According to r²SCAN, intermetallic HfZnAl in #187 has a λ_dip (reflectance) of 460 nm and a reflectivity at the dip of 45 %.